First-principles data

a-InGaZnO4 (6.9 OH/nm²), C atom (in C6H16HfN2; bonded to 3 H and N; one of 2 alike) of the adsorbed product of the step O-H* + O-Hf(NEtMe)3* → (O)2Hf(NEtMe)2* + HNEtMe (earlier: Hf(NEtMe)4 binds at O-H and loses NEtMe as HNEtMe), at a coverage of 0.86/nm² by r2SCAN+rVV10 (remark: one small patch, and a learned potential made the glass; the surface is metastable, as it has a lower form; the product may have lower forms) => smallest bonded C–H distance 1.09 Å, d_max(C–H) 1.10 Å, carbon–nitrogen bond length 1.45 Å, height along the surface normal, measured from the adsorbate-free slab's topmost heavy atom 3.1 Å